According to DFT (PBEsol), Mo3Co (Cmmm) has a calculated band-gap energy of 0.00 eV.